Calculated properties

PBE run on tungsten molybdenum oxide W3MoO12 (I4mm), (100)-plane biaxial strain: +1.5% (remark: doubtful: the gap is so narrow that the bands may be inverted) finished: electron effective mass m* = 0.23 m₀